First-principles data

TiSi (titanium monosilicide) (space group Cmmm) by SevenNet-l3i5 (machine-learned potential) -> volume per atom 14.7 Å3/atom
CsNaAu2 (space group P4/mmm) by SevenNet-l3i5 (machine-learned potential) -> volume per atom 31.3 Å3/atom
Tl3NSe2S (space group Cm) by LDA (remark: doubtful: it relaxed to a cell whose proportions differ from the given one's by over 8%) -> volume per atom 23.0 Å3/atom
Ta3Nb3P4N2 (space group P1) by LDA -> volume per atom 13.7 Å3/atom
Mg2Zn3O5 (space group C2/m) by rigid-ion Morse (force field) -> volume per atom 9.2 Å3/atom
HfZr7C8 (space group C2/m) by PBEsol -> volume per atom 12.7 Å3/atom
GeC (germanium carbide) (space group R-3m) by PBE -> volume per atom 12.7 Å3/atom
LaAu3SnAl (space group P2/m) by PET-OMAD-S (machine-learned potential) -> volume per atom 20.9 Å3/atom